Computed values

crystal, space group, case, functional, remark, result
3C-carborundum, F-43m, "chlorine replacing carbon (ClC), defect charge +2, spin moment 1 μ_B, 1×10²⁰ defects per cm³, phonon-electron scattering not included", r2SCAN + T-matrix and Boltzmann transport, this method missed its lab check on dopants that give free carriers; leaves out scattering by the defect's spin or reorientation; may not be converged in the phonon mesh, lattice thermal conductivity at 300 K (with only the defect's mass change) 368 W/(m K)
beta-trisilicon tetranitride, P6_3/m, "interstitial silver atom (Ag_i), charge -2, spin 1/2, about Cs symmetry, nucleus: Si with 4 N at 1.67 to 1.74 Å, 5.55 Å from the atom with the most spin", DD-PBE0 on HSE06 geometries, this charge is never the stable one; the isotropic part lacks core polarization, isotropic ²⁹Si hyperfine coupling a -13.2 MHz; axial ²⁹Si hyperfine coupling b (A∥ = a + 2b) -0.81 MHz
amorphous In-Ga oxide (In:Ga = 1:5), -, "Ga atom (bonded to 5 O; 3.95 Å from the defect) (the lower in shift of 2 such) at an O vacancy holding one H (charge -1; as H on metal; the missing O was bonded to 3 Ga; nearest metals Ga at 1.8 Å, Ga at 1.8 Å, Ga at 2.6 Å, Ga at 3.4 Å and Ga at 3.5 Å)", DFT (r2SCAN), "not checked against measurements; a learned potential made the glass; metals trap two of the electrons, and in HSE06 such forms are almost never as stable as charge +1; includes a lasting rearrangement of the glass; without the cell's charged background, about 0.2 eV higher per unit of positive charge; with the core hole its sign may differ", initial-state Ga 1s binding-energy shift (relative to its element's mean in the defect-free film) 0.01 eV; initial-state Ga 1s binding-energy shift (relative to the same atom without the defect) -0.12 eV
gaseous BH(NHMe)2, -, name: bis(methylamino)borane, binary-encounter-Bethe (BEB) theory on G0W0 levels//ωB97X-D3(BJ), this method missed its lab check, peak total electron-impact ionization cross section 13.6 Å²
Rh(100) with an adlayer of N atoms, -, surface cell area 1.16 nm², RPBE//rev-vdW-DF2, "the surface itself rearranges; at best metastable in rev-vdW-DF2; may be far too high, as forms that rebuild the surface were set aside", "mean formation energy per adsorbate (15.5 per nm², against N2(g)) 0.94 eV"
a-InZnO (In:Zn = 5:1), -, "In atom (bonded to 5 O; 2.64 Å from the defect) at interstitial H (charge +1; as a hydroxyl; nearest metals In at 2.6 Å, In at 2.6 Å, In at 2.6 Å, In at 2.8 Å and Zn at 2.8 Å)", HSE06 on r2SCAN geometries, "such values missed their lab check, which had only other elements; a learned potential made the glass; includes a lasting rearrangement of the glass", quadrupole coupling C_Q of ¹¹⁵In -188 MHz
"fluorinated m-HfO2(-111), F areal density 18.3 × 10¹⁴ cm⁻²", -, "top Hf atom (originally bonded to 6 F; already out on the surface, 6.3 Å from its lattice site) carrying 4 HCOO (the surface has 4 F fewer), with surface reconstruction, 1.31 nm² surface cell", r2SCAN+rVV10, "the surface has many rebuilt forms, and lower ones may exist; the surface is metastable, as it has a lower form", Bader charge of the Hf atom 2.85 e; total Bader charge of the ligands -2.72 e; outward displacement of the Hf atom 0.37 Å; length of the Hf atom's shortest bond to the surface 2.13 Å; number of the Hf atom's remaining bonds to the surface 1
rock salt GaN with Ca on 18.8% of the cation sites and compensating vacancies on 6.25% of the N sites, -, "stress-free, one quasi-random Ga39Ca9N45 cell", r2SCAN+rVV10, -, mean Bader charge of Ga 1.62 e; mean Bader charge of Ca 1.46 e; mean Bader charge of N -1.70 e
O interstitial in amorphous Ga-Zn-O (Ga:Zn = 5:1), -, "site where it relaxes to a peroxide ion in the 0 charge state, with one O coordinated to Ga at 1.92 and 2.02 Å and the other to Zn at 1.99 Å and Ga at 2.05 Å", HISS, "a learned potential made the glass; not checked against measurements, and a related check on crystals missed; a single hole may be bound too weakly; one site in one model", transition level below conduction band (0/-1) 2.41 eV; transition level below conduction band (-1/-2) 2.50 eV; transition level above valence band (0/-1) 2.02 eV; transition level above valence band (-1/-2) 1.93 eV
zircon (ZrSiO4), -, "nitrogen–lanthanum complex (NO–LaZr), charge +1, spin 1/2, about C1 symmetry, nucleus: La with 7 O at 2.29 to 2.47 Å and 1 N at 2.64 Å, part of the defect, 2.64 Å from the atom with the most spin", r2SCAN on HSE06 geometries, "a lower, rearranged state exists; the isotropic part lacks core polarization", isotropic ¹³⁹La hyperfine coupling a 46.3 MHz; axial ¹³⁹La hyperfine coupling b (A∥ = a + 2b) 26.3 MHz
"silicon dangling bond back-bonded to three N atoms with an O atom added, near the interface of Si3N4 on the polar faces of GaN", -, "interface 2 between GaN (N face, (000-1)) and amorphous Si3N4, 1.0 Å into the Si3N4", hybrid DFT (HSE06), "one site in one model; the site was built around H, so may be tight; a lower structure may be missing; the passivant also bonds to other atoms; its rebonding leaves an atom further out short of a bond; not checked against measurements", binding energy (positive if bound) relative to a free O atom (charge +1 before and after) 5.16 eV; binding energy (positive if bound) relative to a free O atom (Fermi level at the VBM of GaN) 5.16 eV; binding energy (positive if bound) relative to a free O atom (Fermi level at mid-gap of GaN) 5.16 eV
α-cristobalite SiO2(101) with 4.9 single silanols per nm², -, "etch step (*CH2)SiF2(CH3) + HF(g) + NH3(g) → *CH3 + NH3(g) + SiF3(CH3)(g) (HF breaking the last Si-C back bond, with NH3 as the proton's relay), 1.63 nm² cell", r2SCAN+rVV10, not checked against measurements; a proton is already shared or passed in the adsorbed state, co-adsorption energy of both molecules before reaction (negative if bound) -1.79 eV
excess carbon atom in a-Ti35Si22N43, -, "single periodic cell, highest barrier point of the easiest cell-spanning diffusion path, surrounded by Si at 1.87 Å, Ti at 1.97 Å, Ti at 1.98 Å, static energies without ZPE", PBEsol on rescaled r2SCAN geometries, "not checked against measurements; a site's energy may be too low, if the glass itself settled; a cell of the glass isn't fully settled; the settled glass's own saddles weren't calculated, which makes the barrier unsure; a most stable site has a host atom moved to another place, and a lower one may have been missed; for H in metallic glasses such barriers are mostly above the measured ones; a learned potential made the glass", activation energy of diffusion 1.75 eV
elemental silicon (Si), -, "interstitial vanadium atom next to a gold substitutional, charge +1, spin 1/2, about C2v symmetry, nucleus: Si with 4 Si at 2.36 to 2.37 Å, 4.73 Å from the atom with the most spin, mean of 2 alike", PBEsol on HSE06 geometries, the ground state is unsure; may be spin-contaminated; the isotropic part lacks core polarization, isotropic ²⁹Si hyperfine coupling a 13.9 MHz; axial ²⁹Si hyperfine coupling b (A∥ = a + 2b) 2.03 MHz
the reaction Si2H6* → 2 SiH3* on Mo(110) precovered with 3.6 Br per nm², -, 1.12 nm² cell, harmonic transition-state theory on r2SCAN+rVV10//rev-vdW-DF2, "the same calculation in rev-vdW-DF2 missed its lab check on clean surfaces' barriers; an adsorbed state may be short-lived; the barrier may be far too high, as the path may not begin at the reactant's lowest pose; only an estimate, as no saddle converged", "log10 of the backward rate constant in s⁻¹ (300 °C, per site at unit coverages) 4.0"
"5-atom Sn cluster supported on H-covered Ru(0001) (one full layer of H, all in fcc hollows)", -, "lowest-lying isomer found, unreacted with the support", DFT (PBEsol), the same calculation in r2SCAN+rVV10 missed its lab check, energy to split into adsorbed clusters of 3 and 2 atoms -0.13 eV